DFT results

According to vdW-DF3-opt1, silver arsenate (P-43n) has a DOS near EF (about ±0.4 eV) of 0.318 states/eV per atom.
At the SOGGA level, a neutral B interstitial in Ti2InN (R3m) (28-atom cell) shows a DOS near EF (about ±0.4 eV) of 0.521 states/eV per atom.
According to HSE03, the point defect Sn(Al) in AlIn2Zr3 (P4/mmm) (1 in 4) has a DOS near EF (about ±0.4 eV) of 0.537 states/eV per atom.
According to PBEsol, CoIrMn2Ti2Ge2 (P-4m2) has a DOS near EF (about ±0.4 eV) of 0.406 states/eV per atom.
According to LDA, Cd4Pt2Y3 (C2/m) has a DOS near EF (about ±0.4 eV) of 0.463 states/eV per atom.
According to SG4, the point defect W(Ta)× in Mo3W2Ta (P4/mmm) (24-atom cell) has a DOS near EF (about ±0.4 eV) of 0.502 states/eV per atom.
According to r2SCAN, the point defect Pd(i)× in SnPd2Se3 (P-3) (36-atom cell) has a DOS near EF (about ±0.4 eV) of 0.489 states/eV per atom.
According to r2SCAN+D3(BJ), the point defect Bi(W) (site 1 of 3) in W3NbSe7Te (P3m1) (1 in 9) has a DOS near EF (about ±0.4 eV) of 0.315 states/eV per atom.
According to r2SCAN, the point defect Sn(Bi) in anti-ThCr2Si2-type BiLa2O2 (1 in 5) has a DOS near EF (about ±0.4 eV) of 0.195 states/eV per atom.
At the HSE06 level, Mo3Ta (P4/mmm) shows a DOS near EF (about ±0.4 eV) of 0.392 states/eV per atom.
At the HSE06 level, the point defect V(Sc)× in Al2Cu4TiSc (P4/mmm) (32-atom cell) shows a DOS near EF (about ±0.4 eV) of 0.308 states/eV per atom.
At the r2SCAN+SOC level, Ga4AgAu3Sr2 (C222) shows a DOS near EF (about ±0.4 eV) of 0.430 states/eV per atom.
At the PBEsol level, a neutral Rh vacancy (site 3 of 3) in Mo3Rh5 (Amm2) (32-atom cell) shows a DOS near EF (about ±0.4 eV) of 0.839 states/eV per atom.
According to WC, the point defect Sn(Zr) in dizirconium silicide (I4/mcm) (1 in 16) has a DOS near EF (about ±0.4 eV) of 0.598 states/eV per atom.
At the r2SCAN level, the point defect As(Se) (site 4 of 7) in Zr3Hf2Se7Te3 (P1) (1 in 14) shows a DOS near EF (about ±0.4 eV) of 0.155 states/eV per atom.
According to PBEsol, In8FeY2 (Cmmm) (remark: not the ground state; doubtful) has a DOS near EF (about ±0.4 eV) of 0.532 states/eV per atom.